Simulation summary

## NaYIn2Cl6 (R3, rhombohedral)
PBEsol results
wavenumber of the lowest-lying optical phonon at the Brillouin zone centre (negative if imaginary): 41.46 cm-1
ε_∞ (isotropic average): 3.620
n_∞ (orientational average): 1.903
n_e − n_o: -0.028

## LaZrZnCd (I4/mmm, tetragonal)
PBEsol results
compression modulus: 73 GPa

## Li2CaMg3Au6 (Cmmm)
HSE03 results
electronic density of states near the Fermi level (within about 0.4 eV): 0.294 states/eV per atom
ΔE_mix vs. P4/mmm CaMgAu2 and P4/mmm LiMgAu2: 36.77 meV atom⁻¹

## Al3PAs2 (I-4m2, tetragonal)
PBEsol+D3(BJ) results
wavenumber of the lowest-lying optical phonon at the Brillouin zone centre (negative if imaginary): 84.75 cm-1

## Ti6PdIn (Pm-3, cubic)
HISS results
electronic density of states near the Fermi level (within about 0.2 eV): 0.520 states/eV per atom

## Ru7Cu (Cmm2)
r2SCAN results
ρ_calc: 12.01 g/cm³
⟨d_NN⟩: 2.615 angstrom
unit-cell edge length a: 5.359 angstrom
lattice parameter b: 8.546 angstrom
c-axis lattice parameter: 4.657 angstrom
⟨d⟩ from the Cu site to its 12 NNs: 2.665 angstrom

## SrAl2Ge2O8 (P-3, trigonal)
PBEsol results
compression modulus: 88 GPa

## In5N4P (R3m, rhombohedral)
r²SCAN-L results
remark: doubtful: it includes the strain energy of another functional's geometry
ΔH_f: 0.0 eV per atom

## NbAu4 (I4/m, tetragonal)
PET-OMat-S (machine-learned potential) results
remark: without LO-TO splitting
highest phonon wavenumber at q = 0 (without LO–TO splitting): 151 cm-1

## La2CuSi3 (P-6m2)
HSE06 results
calculated band gap E_g: 0.0 eV

## TiZrTaS6 (P3m1, trigonal)
BEEF-vdW results
remark: doubtful: it relaxed to a cell whose proportions differ from the given one's by over 8%
electronic density of states near the Fermi level (within about 0.2 eV): 0.359 states/eV per atom

## Mo2CuNi (Pmm2, orthorhombic)
HISS results
calculated band gap E_g: 0.0 eV

## Li2CdSnTe4 (I-42m, tetragonal)
PBEsol results
volume per atom: 32 Å^3/atom

## In6AsSb5 (Pmm2, orthorhombic)
PET-MAD-S 1.6 (machine-learned potential) results
ΔH_f: -0.3 eV per atom

## Ba2CuZnGe2 (P-6m2, hexagonal)
PET-OMAD-S (machine-learned potential) results
compression modulus: 45 GPa

## Ru3Al5 (P2/m, monoclinic)
PBEsol results
volume per atom: 15 Å^3/atom

## BaAu3Si (I4mm, tetragonal)
optB88-vdW results
electronic density of states near the Fermi level (within about 0.2 eV): 0.426 states/eV per atom

## Fe5Si (Cmmm, orthorhombic)
PBEsol results
remark: doubtful: it relaxed to a cell whose proportions differ from the given one's by over 8%
polycrystalline longitudinal sound velocity: 6.993 km/s
polycrystalline transverse sound velocity: 3.781 km/s
Debye temperature from elastic constants: 572.2 K

## Ba3Zr2PbO9 (P-3m1, trigonal)
B1WC results
calculated band gap E_g: 4.3 eV

## zincblende SnSi
AFQMC results
volume per atom: 27 Å^3/atom

## ZnSbS (Pmn21)
GAM results
ΔH_f: -0.1 eV per atom

## LaTaAs2 (R-3m, rhombohedral)
MACE-MPA-0 (machine-learned potential) results
ΔH_f: -0.9 eV per atom

## Ba4O3 (P-43m, cubic), +2.4% biaxial strain parallel to (111)
r²SCAN+D3(BJ) results
elastic strain energy: 5.585 meV atom⁻¹
average of the two in-plane principal stresses (tension taken as positive): 1.161 GPa

## Al2AsSb (R3m, rhombohedral), +1% axial strain in the [0001] direction
MACE-MPA-0 (machine-learned potential) results
volume per atom: 26 Å^3/atom

## BaSr2O3 (P-3m1)
PBEsol results
elastic stiffness c33: 153.9 GPa
elastic stiffness c44: 53.93 GPa
Poisson's ratio (Hill): 0.258
polycrystalline longitudinal sound velocity: 5.292 km/s
polycrystalline transverse sound velocity: 3.022 km/s
Debye temperature from elastic constants: 380.7 K

## Sc2GeS (P6_3/mmc, hexagonal)
MACE-MPA-0 (machine-learned potential) results
elastic stiffness c44: 56.15 GPa
Poisson's ratio (Hill): 0.272
polycrystalline longitudinal sound velocity: 5.381 km/s
polycrystalline transverse sound velocity: 3.010 km/s
Debye temperature from elastic constants: 368.8 K

## gallium monochloride (C2/m, monoclinic)
optPBE-vdW results
calculated smallest direct gap: 0.347 eV

## LaRhSiN (P4/nmm)
PBEsol results
remark: without LO-TO splitting
highest phonon wavenumber at q = 0 (without LO–TO splitting): 776 cm-1

## LaPtNAs (P4/nmm, tetragonal)
HSE06 results
volume per atom: 18 Å^3/atom

## calcium hafnate (R3c, rhombohedral)
PBEsol results
wavenumber of the lowest-lying optical phonon at the Brillouin zone centre (negative if imaginary): 158.6 cm-1

## Y2ZrP3 (I4/mmm)
rev-vdW-DF2 results
volume per atom: 21 Å^3/atom

## HfMoPtS6 (P3m1)
rVV10 results
ΔH_f: -0.9 eV per atom